Computed values

r2SCAN+rVV10 gives SrMgSn2Cl8 (P2/m) an E_f of -1.82 eV atom⁻¹. r2SCAN+U predicts that triclinic Mn11Cu7O24 (P1, no. 1) has an average Bader charge of Cu of 0.96 e, an average Bader charge of Mn of 1.89 e and an average Bader charge of O of -1.14 e. r2SCAN predicts that monoclinic Al4Ti2Hf3 (C2/m, no. 12) has an elastic stiffness constant C44 of 75.2 GPa, an elastic stiffness constant C55 of 90.9 GPa, an elastic stiffness constant C66 of 105 GPa, an elastic stiffness constant C15 of -8.9 GPa, an elastic stiffness constant C25 of -1.2 GPa and an elastic stiffness constant C35 of -10.5 GPa. r2SCAN gives orthorhombic Co3Fe (Immm, no. 71) a d ln M/d ln V of 0.39 and a B of 204 GPa. r2SCAN gives triclinic Ti3La4O12 (P-1, no. 2) an average Bader volume of La of 18.5 Å³, an average Bader volume of Ti of 7.9 Å³ and an average Bader volume of O of 14.7 Å³. r2SCAN gives trigonal ReNa3O5 (P3121, no. 152) a band-gap shift per unit pressure of 14.3 meV/GPa, a calculated bandgap volume deformation potential αV of -0.72 eV, a calculated dE_g^dir/d ln V of -0.76 eV and a B of 50.3 GPa. r2SCAN predicts that hexagonal GaZnTi4C2 (P-6m2, no. 187) has a D(EF) of 0.45 per eV per atom. r2SCAN gives Ca7Rh2Au2 (Imm2) a 4d-projected electron count per Rh site in the occupied bands of 9.1, a centre of gravity of the occupied Rh 4d states with respect to the Fermi energy of -1.62 eV, a 5d-projected electron count per Au site in the occupied bands of 9.9 and a centre of gravity of the occupied Au 5d states with respect to the Fermi energy of -4.82 eV.